First-principles data

compound	case	theory	distance between the tin solute and its closest silicon neighbor [Å]	distance between the tin solute and its closest molybdenum neighbor [Å]	Bader charge of the Sn solute [e]	tin solute atomic volume from Voronoi analysis [Å^3]
Sn replacing Si at the (112)[11̄0] STGB in C11b MoSi₂	most stable site, solute coverage of 1 atom per 0.82 nm²	r2SCAN	2.59	2.77	0.33	18.1